formula  symmetry  case  method  result
Nb2Te3  C2/m, monoclinic  at T = 300 K  r2SCAN+rVV10  median speed (heat carriers along the worst direction) 0.92 km/s; median lifetime (heat carriers along the worst direction) 9.6 ps
BiCaClO2  P2_1/m, monoclinic  at T = 600 K  r2SCAN  median speed (heat carriers along the best direction) 1.9 km/s; median lifetime (heat carriers along the best direction) 2.8 ps
PbSb2Te4  R-3m, rhombohedral  at T = 300 K  r2SCAN+rVV10  median speed (heat carriers along the best direction) 1.0 km/s; median lifetime (heat carriers along the best direction) 6.5 ps
YInSe3  P3m1  at 300 K  r2SCAN+rVV10  median speed (heat carriers along the best direction) 1.5 km/s; median lifetime (heat carriers along the best direction) 21 ps
AgCe3GeS7  P6_3, hexagonal  at T = 300 K  r2SCAN  median speed (heat carriers along the worst direction) 1.6 km/s; median lifetime (heat carriers along the worst direction) 14 ps
Ni5O8  R-3m  at 600 K  r2SCAN+U  median speed (heat carriers along the best direction) 3.4 km/s; median lifetime (heat carriers along the best direction) 6.1 ps
Cu2S3Sr2  C2/m, monoclinic  at T = 300 K  r2SCAN  median speed (heat carriers along the worst direction) 1.2 km/s; median lifetime (heat carriers along the worst direction) 7.9 ps
SbScTe3  Pnma, orthorhombic  at T = 300 K  r2SCAN+rVV10  median speed (heat carriers along the best direction) 1.1 km/s; median lifetime (heat carriers along the best direction) 8.0 ps
neodymium(III) sulfide (Nd2S3)  Pnma, orthorhombic  at T = 300 K  r2SCAN  median speed (heat carriers along the best direction) 1.8 km/s; median lifetime (heat carriers along the best direction) 6.8 ps
Br2CdO2PbSr  Cm, monoclinic  at T = 300 K  r2SCAN  median speed (heat carriers along the best direction) 1.1 km/s; median lifetime (heat carriers along the best direction) 5.4 ps
RbPrTe4  P4/nbm  at 300 K  r2SCAN+rVV10  median speed (heat carriers along the best direction) 1.4 km/s; median lifetime (heat carriers along the best direction) 9.6 ps
Bi3ClO4  C2/c, monoclinic  at T = 300 K  r2SCAN  median speed (heat carriers along the worst direction) 0.98 km/s; median lifetime (heat carriers along the worst direction) 8.8 ps
potassium tetratitanate (K2Ti4O9)  C2/m, monoclinic  at T = 300 K  r2SCAN  median speed (heat carriers along the best direction) 2.3 km/s; median lifetime (heat carriers along the best direction) 1.8 ps
Hf5Si3  P6_3/mcm, hexagonal  at T = 600 K  r2SCAN  median speed (heat carriers along the worst direction) 1.9 km/s; median lifetime (heat carriers along the worst direction) 29 ps
AlBaGaS4  P4/nbm, tetragonal  at T = 300 K  r2SCAN+rVV10  median speed (heat carriers along the worst direction) 1.6 km/s; median lifetime (heat carriers along the worst direction) 17 ps
O8Sn3Zn2  C2/m, monoclinic  at T = 300 K  r2SCAN  median speed (heat carriers along the worst direction) 2.0 km/s; median lifetime (heat carriers along the worst direction) 78 ps
PSY  Pnma, orthorhombic  at T = 600 K  r2SCAN  median speed (heat carriers along the best direction) 2.2 km/s; median lifetime (heat carriers along the best direction) 3.2 ps
Cu2WO4  P-1  at 300 K  r2SCAN  median speed (heat carriers along the best direction) 1.3 km/s; median lifetime (heat carriers along the best direction) 5.3 ps
F12Hf3ORb2  R-3m, rhombohedral  at T = 300 K  r2SCAN  median speed (heat carriers along the best direction) 1.3 km/s; median lifetime (heat carriers along the best direction) 5.1 ps
omega-zirconium  -  at T = 300 K  r2SCAN  median speed (heat carriers along the worst direction) 1.8 km/s; median lifetime (heat carriers along the worst direction) 9.4 ps
matlockite-type terbium oxychloride  -  at T = 300 K  r2SCAN  median speed (heat carriers along the worst direction) 1.2 km/s; median lifetime (heat carriers along the worst direction) 6.5 ps
magnesium metavanadate (MgV2O6)  C2/m, monoclinic  at T = 300 K  r2SCAN  median speed (heat carriers along the worst direction) 2.1 km/s; median lifetime (heat carriers along the worst direction) 1.9 ps
3R-gallium selenide  -  at T = 300 K  r2SCAN+rVV10  median speed (heat carriers along the worst direction) 1.3 km/s; median lifetime (heat carriers along the worst direction) 86 ps
CaLuO(BO3)  Pnma  at 300 K  r2SCAN  median speed (heat carriers along the worst direction) 2.1 km/s; median lifetime (heat carriers along the worst direction) 7.3 ps